Pr3Lu2Pt3 (space group P63/mcm) by DFT (r2SCAN) (remark: 4f moments left out) => magnetization M 0.0 μ_B/atom
Ti2CCl2 (space group R-3m, No. 166) by r²SCAN+rVV10 => magnetization M 0.0 μ_B/atom
CaThSc2Si2 (space group P4/nmm) by DFT (r2SCAN) => magnetization M 0.0 μ_B/atom
PbThF6 (space group P-6m2, No. 187) by r²SCAN+rVV10 => magnetization M 0.0 μ_B/atom
BiICl2 (space group C2/m) by vdW-DF3-opt2 => magnetization M 0.0 μ_B/atom
ScPd2Hg (space group Fm-3m, No. 225) by r²SCAN+rVV10 => magnetization M 0.0 μ_B/atom
MgZn2-type YRe2 by DFT (r2SCAN) => magnetization M 0.0 μ_B/atom
Pt5CdAs (space group P4/mmm, No. 123) by DFT (r2SCAN) => magnetization M 0.0 μ_B/atom
ThAu2 (space group P6/mmm, No. 191) by r²SCAN+rVV10 => magnetization M 0.0 μ_B/atom
SnGeS2 (space group P2/m) by rev-vdW-DF2 => magnetization M 0.0 μ_B/atom
Ra2Pt2SiP (space group P21) by DFT (r2SCAN) => magnetization M 0.0 μ_B/atom
TlCa2BiO6 (space group R3, No. 146) by DFT (r2SCAN) => magnetization M 0.0 μ_B/atom
Mg4ZnCl10 (space group R-3m) by r²SCAN+rVV10 => magnetization M 0.0 μ_B/atom
SnF4 (space group I4_1/amd, No. 141) by r²SCAN+rVV10 => magnetization M 0.0 μ_B/atom
Pd6P (space group I4/mmm, No. 139) by DFT (r2SCAN) => magnetization M 0.0 μ_B/atom
CaScGe (space group I4/mmm) by DFT (r2SCAN) => magnetization M 0.0 μ_B/atom